Simulation summary

With r²SCAN, we obtain for the F-43m SiGe host with beryllium incorporated at 1.56% of the germanium lattice positions (3.7×10²⁰ cm⁻³) (ordered alloy, periodically repeated neutral dopants, lattice constants fixed at the undoped r2SCAN values, no SOC) (remark: not checked against measurements) a valence-band shift ΔEv relative to the undoped crystal, aligned at the host cores of 0.109 eV, a spectral weight retained by the valence band edge of 94 %, a Be-projected weight of the valence-band edge of 2.5 %, a change in CBM energy due to doping, with the host atom cores as reference of 0.044 eV, a spectral weight retained by the conduction band edge of 99 % and a Be character at the bottom of the conduction band of 0.1 %.
With HSE06 on r2SCAN geometries, we obtain for Si3Ge:Pb (P-4m2, [Pb] = 3.8×10²⁰ cm⁻³, 3.12% of Ge sites) (ordered alloy, periodically repeated neutral dopants, lattice constants fixed at the undoped r2SCAN values, no SOC) (remark: not checked against measurements) a valence-band shift ΔEv relative to the undoped crystal, aligned at the host cores of 0.034 eV, a spectral weight retained by the valence band edge of 97 %, a Pb-projected weight of the valence-band edge of 2.8 %, a change in CBM energy due to doping, with the host atom cores as reference of -0.024 eV, a spectral weight retained by the conduction band edge of 99 % and a Pb character at the bottom of the conduction band of 2.6 %.
Calculations on F-43m 3C-SiC with 1.56% B occupancy of the Si site (7.6×10²⁰ cm⁻³) (periodically repeated neutral dopants, lattice constants fixed at the undoped r2SCAN values, no SOC) with HSE06 on r2SCAN geometries (remark: not checked against measurements) yield a valence-band shift ΔEv relative to the undoped crystal, aligned at the host cores of 0.128 eV, a spectral weight retained by the valence band edge of 94 %, a B-projected weight of the valence-band edge of 1.3 %, a change in CBM energy due to doping, with the host atom cores as reference of 0.068 eV, a spectral weight retained by the conduction band edge of 100 % and a B character at the bottom of the conduction band of 0.2 %.
Calculations on the F-43m GaAs host with antimony incorporated at 1.56% of the arsenic lattice positions (3.4×10²⁰ cm⁻³) (periodically repeated neutral dopants, lattice constants fixed at the undoped r2SCAN values, no SOC) with LAK on r2SCAN geometries (remark: not checked against measurements) yield a valence-band shift ΔEv relative to the undoped crystal, aligned at the host cores of 0.026 eV, a spectral weight retained by the valence band edge of 98 %, a Sb-projected weight of the valence-band edge of 3.7 %, a change in CBM energy due to doping, with the host atom cores as reference of 0.015 eV, a spectral weight retained by the conduction band edge of 97 % and a Sb character at the bottom of the conduction band of 0.3 %.
With TASK on r2SCAN geometries, we obtain for Nb-substituted In2O3 (Ia-3, 1.56% of In atoms replaced, dopant density 4.8×10²⁰ cm⁻³) (periodic supercell, dopant charge state q = 0, site next to 6 O, undoped r2SCAN cell parameters, site point group 2, SOC not included) (remark: not checked against measurements) a valence-band shift ΔEv relative to the undoped crystal, aligned at the host cores of -0.037 eV, a spectral weight retained by the valence band edge of 92 %, a Nb-projected weight of the valence-band edge of 0.0 %, a change in CBM energy due to doping, with the host atom cores as reference of -0.036 eV, a spectral weight retained by the conduction band edge of 99 % and a Nb character at the bottom of the conduction band of 0.3 %.
Calculations on the F-43m GaP host with scandium incorporated at 3.12% of the gallium lattice positions (7.7×10²⁰ cm⁻³) (periodically repeated neutral dopants, lattice constants fixed at the undoped r2SCAN values, no SOC) with r²SCAN (remark: not checked against measurements) yield a valence-band shift ΔEv relative to the undoped crystal, aligned at the host cores of -0.067 eV, a spectral weight retained by the valence band edge of 97 %, a Sc-projected weight of the valence-band edge of 3.4 %, a change in CBM energy due to doping, with the host atom cores as reference of -0.129 eV, a spectral weight retained by the conduction band edge of 71 % and a Sc character at the bottom of the conduction band of 29 %.
Calculations on MgZnO2 (Pmc21) with F on 3.12% of the O sites (1.3×10²¹ cm⁻³) (ordered alloy, periodic array of neutral dopants, site beside 2 Mg and 2 Zn, at the undoped r2SCAN lattice, site symmetry m, no spin-orbit coupling) with LAK on r2SCAN geometries (remark: not checked against measurements; another form is close in energy, and other methods may prefer it) yield a valence-band shift ΔEv relative to the undoped crystal, aligned at the host cores of -0.039 eV, a spectral weight retained by the valence band edge of 90 %, a F-projected weight of the valence-band edge of 0.0 %, a change in CBM energy due to doping, with the host atom cores as reference of -0.121 eV, a spectral weight retained by the conduction band edge of 98 % and a F character at the bottom of the conduction band of 1.1 %.
With r2SCAN on r2SCAN+rVV10 geometries, we obtain for F-doped 2H-WSe2 (P63/mmc, 6.25% of Se sites substituted, 2.0×10²¹ cm⁻³) (bulk layered crystal, periodic neutral dopants, undoped r2SCAN+rVV10 lattice, site symmetry m, no SOC) (remark: not checked against measurements; another form is close in energy, and other methods may prefer it) a valence-band shift ΔEv relative to the undoped crystal, aligned at the host cores of -0.030 eV, a spectral weight retained by the valence band edge of 95 %, a F-projected weight of the valence-band edge of 0.6 %, a VBM spin splitting (minority − majority) of 0.045 eV, a change in CBM energy due to doping, with the host atom cores as reference of 0.014 eV and a spectral weight retained by the conduction band edge of 67 %.
Calculations on the F-43m ZnTe host with phosphorus incorporated at 3.12% of the tellurium lattice positions (5.6×10²⁰ cm⁻³) (neutral dopants in a periodic supercell, lattice constants fixed at the undoped r2SCAN+rVV10 values, without SOC) with TASK on r2SCAN geometries (remark: not checked against measurements) yield a valence-band shift ΔEv relative to the undoped crystal, aligned at the host cores of 0.038 eV, a spectral weight retained by the valence band edge of 98 %, a P-projected weight of the valence-band edge of 3.0 %, a change in CBM energy due to doping, with the host atom cores as reference of -0.006 eV, a spectral weight retained by the conduction band edge of 98 % and a P character at the bottom of the conduction band of 2.0 %.
Calculations on Zn2SnO4 (P4122) doped to 1.5×10²¹ cm⁻³ with Zr on the Zn sublattice (6.25% of sites) (periodic supercell, dopant charge state q = 0, site next to 6 O, undoped r2SCAN cell parameters, site point group 2, SOC not included) with HSE06 on r2SCAN geometries (remark: not checked against measurements; another form is close in energy, and other methods may prefer it) yield a valence-band shift ΔEv relative to the undoped crystal, aligned at the host cores of -0.102 eV, a spectral weight retained by the valence band edge of 84 %, a Zr-projected weight of the valence-band edge of 0.2 %, a change in CBM energy due to doping, with the host atom cores as reference of -0.308 eV, a spectral weight retained by the conduction band edge of 97 % and a Zr character at the bottom of the conduction band of 1.0 %.
With LAK on r2SCAN geometries, we obtain for 4H-SiC:Bi (P63mc, 0.781% of Si sites, [Bi] = 3.8×10²⁰ cm⁻³) (neutral dopants periodically arranged on quasi-cubic sites (4 C neighbors, symmetry 3m), undoped lattice constants from r2SCAN, SOC omitted) (remark: not checked against measurements; another form is close in energy, and other methods may prefer it) a valence-band shift ΔEv relative to the undoped crystal, aligned at the host cores of -0.003 eV, a spectral weight retained by the valence band edge of 98 %, a Bi-projected weight of the valence-band edge of 0.6 %, a VBM spin splitting (minority − majority) of 0.008 eV, a change in CBM energy due to doping, with the host atom cores as reference of -0.007 eV and a spectral weight retained by the conduction band edge of 83 %.
With HSE06 on r2SCAN geometries, we obtain for the F-43m SiGe host with sulfur incorporated at 3.12% of the silicon lattice positions (7.3×10²⁰ cm⁻³) (ordered alloy host, periodically repeated neutral impurities of -43m point symmetry, r2SCAN lattice of the dopant-free host, spin-orbit coupling not included) (remark: not checked against measurements; another form is close in energy, and other methods may prefer it; its carriers are neither clearly free nor bound) a valence-band shift ΔEv relative to the undoped crystal, aligned at the host cores of -0.101 eV, a spectral weight retained by the valence band edge of 96 % and a S-projected weight of the valence-band edge of 1.7 %.
Calculations on InAs (F-43m) with Y on 3.12% of the In sites (5.6×10²⁰ cm⁻³) (periodic array of neutral dopants, at the undoped r2SCAN+rVV10 lattice, no spin-orbit coupling) with HSE06 on r2SCAN geometries (remark: not checked against measurements) yield a valence-band shift ΔEv relative to the undoped crystal, aligned at the host cores of -0.067 eV, a spectral weight retained by the valence band edge of 97 %, an Y-projected weight of the valence-band edge of 2.2 %, a change in CBM energy due to doping, with the host atom cores as reference of 0.086 eV, a spectral weight retained by the conduction band edge of 94 % and an Y character at the bottom of the conduction band of 0.4 %.
With TASK on r2SCAN geometries, we obtain for AlAs (F-43m) with Mg on 6.25% of the Al sites (1.4×10²¹ cm⁻³) (periodic array of neutral dopants, at the undoped r2SCAN lattice, no spin-orbit coupling) (remark: not checked against measurements) a valence-band shift ΔEv relative to the undoped crystal, aligned at the host cores of 0.111 eV, a spectral weight retained by the valence band edge of 93 %, a Mg-projected weight of the valence-band edge of 0.9 %, a change in CBM energy due to doping, with the host atom cores as reference of 0.094 eV, a spectral weight retained by the conduction band edge of 98 % and a Mg character at the bottom of the conduction band of 0.9 %.
With HSE06 on r2SCAN geometries, we obtain for molybdenum-doped Ga2O3 in the α (R-3c) phase (Mo on 3.12% of Ga sites, 1.3×10²¹ Mo atoms per cm³) (periodically repeated neutral dopants, lattice constants fixed at the undoped r2SCAN values, no SOC) (remark: not checked against measurements) a valence-band shift ΔEv relative to the undoped crystal, aligned at the host cores of -0.036 eV, a spectral weight retained by the valence band edge of 96 %, a Mo-projected weight of the valence-band edge of 0.1 %, a VBM spin splitting (minority − majority) of 0.014 eV, a change in CBM energy due to doping, with the host atom cores as reference of 0.100 eV and a spectral weight retained by the conduction band edge of 97 %.
Calculations on the F-43m CdTe host with chlorine incorporated at 6.25% of the tellurium lattice positions (9.0×10²⁰ cm⁻³) (neutral dopants in a periodic supercell, lattice constants fixed at the undoped r2SCAN+rVV10 values, without SOC) with LAK on r2SCAN geometries (remark: not checked against measurements) yield a valence-band shift ΔEv relative to the undoped crystal, aligned at the host cores of -0.116 eV, a spectral weight retained by the valence band edge of 90 %, a Cl-projected weight of the valence-band edge of 0.7 %, a change in CBM energy due to doping, with the host atom cores as reference of -0.281 eV, a spectral weight retained by the conduction band edge of 92 % and a Cl character at the bottom of the conduction band of 2.4 %.